Compound, Space group, System, Method, Remark, Highest zone-center phonon frequency [cm-1]
cubic Sr₃MgO, Pm3̄m, -, LDA, without LO-TO splitting, 203
tetragonal TiRhAg₂, I4/mmm, 4.5 GPa, HISS, without LO-TO splitting, 251
cubic MnIrCoGe, F4̄3m, 9 GPa, r2SCAN, without LO-TO splitting, 275
monoclinic Ba₂Ag₅LaSe₅S, Cm, -, r2SCAN, without LO-TO splitting, 226